First-principles data

r2SCAN+U shifted to the HSE06 gap predicts that Li4MnO4 [#2] has a RI (long-wavelength limit) of 1.97, an ion-clamped dielectric constant of 3.87, a n(589 nm) of 2.06, a long-wavelength refractive-index anisotropy of 0.102, an optical birefringence at 589 nm of 0.131 and an E_onset (direct absorption, α = 1/μm) of 2.73 eV.
r2SCAN+rVV10 shifted to the HSE06 gap gives MgCl2·12H2O [P21/c] a RI (long-wavelength limit) of 1.42, an ion-clamped dielectric constant of 2.03, a n(589 nm) of 1.43, a long-wavelength refractive-index anisotropy of 0.006, an optical birefringence at 589 nm of 0.006 and an Abbe coefficient of 67.